Calculated properties

Task: estimate the DFT-HSE06 result for Ga3Te2S (Cmcm).
Answer: calculated direct gap E_g^dir 1.76 eV and calculated E_g (with SOC) 1.32 eV

Task: estimate the DFT-HSE06 result for Ca3SiO4(O2) (C2/c, No. 15).
Answer: calculated direct gap E_g^dir 5.84 eV